## Mg8RuPd2 [Immm]
DFT (r2SCAN) results
reflectance (λ = 450 nm): 58 %
reflectance (λ = 550 nm): 65 %
reflectance (λ = 633 nm): 61 %
reflectance (λ = 650 nm): 61 %

## Cs2KScAs2 [Ibam]
r2SCAN+rVV10 results
conduction-band density-of-states effective mass: 0.59 m0
conduction-band effective DOS at 300 K: 1.1e+19 cm⁻³
energy of the next conduction band above the lowest one: 0.06 eV
effective mass of holes: 1.0 m0
m_h* (DOS): 2.1 m0
300 K effective density of valence-band states N_V: 7.9e+19 cm⁻³

## LiUCl6 [C2]
r2SCAN+rVV10 results
U 6d PDOS per atom integrated over occupied states: 2.5
U 5f PDOS per atom integrated over occupied states: 2.7
DOS-weighted average of E − E_VBM over occupied U 5f states: -1.25 eV
Cl 3p PDOS per atom integrated over occupied states: 5.3
DOS-weighted average of E − E_VBM over occupied Cl 3p states: -2.23 eV

## GeP3 [Pmm2]
DFT (r2SCAN) results
unscreened Drude plasma frequency ħω_p: 6.48 eV
minimum unscreened plasma energy over polarizations: 3.20 eV
solar absorptivity of the opaque material: 39 %
visible light transmittance of a 10 nm film: 17 %
bandwidth of hyperbolic dispersion: 1.12 eV
mean ε2 over 800–2500 nm (interband only, no Drude term): 16

## GdPtP [P-6m2]
DFT (r2SCAN) results
ε_1 at 633 nm: 5.5
imaginary part of the dielectric function at 633 nm: 17

## VNi3Pt12 [P4/mmm]
DFT (r2SCAN) results
average Bader volume of V: 8.9 Å³
average Bader volume of Ni: 9.9 Å³
average Bader volume of Pt: 16.0 Å³

## BaMnCoAs2 [I-4m2]
DFT (r2SCAN) results
average Bader charge of Ba: 1.36 e
average Bader charge of Mn: 0.80 e
average Bader charge of Co: 0.30 e
average Bader charge of As: -1.22 e

## K3Na2NpO6 [C2/m]
r2SCAN shifted to the HSE06 gap with spin–orbit coupling results
refractive index in the long-wavelength limit: 1.82
optical permittivity ε_opt: 3.33
index of refraction at 589 nm: 1.88
optical birefringence (λ → ∞): 0.007
Δn(589 nm): 0.004
V_d: 19